formula; case; method; remark; vertical (+1 → 0) level relative to the valence band maximum of 4H-SiC [eV]; Franck-Condon relaxation energy in charge state 0 after the vertical transition from +1 [eV]; offset ΔQ of the potential energy minima in the configuration coordinate diagram, +1/0 [amu^½ Å]
substitutional C on the Si site near the SiO2/4H-SiC(11-20) interface; 0.6 Å deep in the a-SiO2 layer measured from interface 2, bonded to 1 C and 3 O; HSE06; "one site in one model; a metastable level; this method missed its lab check; includes rebonding"; 1.76; 1.52; 6.0